Task: estimate the DFT-HSE06 result for a (11-20)-oriented C2 F1 Sc4 surface in R-3m (6.6 Å film).
Answer: computed E_g 0.00 eV

Task: estimate the DFT-HSE06 result for a (11-20)-oriented film of Ag1 Ba1 Pd1 Zn1 (about 9 Å thick, with Cu for the outermost Ag).
Answer: computed E_g 0.00 eV

Task: estimate the DFT-r2SCAN result for AlB2N3 in P63/mcm.
Answer: computed E_g 3.63 eV

Q: What does DFT-HSE06 give for Cl2 K1 Tl1 in Fm-3m?
A: The computed E_g is 4.81 eV.

Task: estimate the DFT (LDA) result for a 2D sheet of Pd1 Pt3 S8 in R-3m (2 layers).
Answer: computed E_g 0.72 eV

Task: estimate the DFT-r2SCAN result for a (110)-oriented In1 Zn1 Zr2 surface in Pmmm (7.4 Å film).
Answer: computed E_g 0.00 eV

Q: What does WC give for a (101)-oriented Ni1 Pd5 surface in P4/mmm (10.6 Å film)?
A: The computed E_g is 0.00 eV.

Task: estimate the DFT-HSE06 result for the (001) surface of CuZrF6 in C2/m (8.3 Å film) (remark: doubtful).
Answer: computed E_g 4.78 eV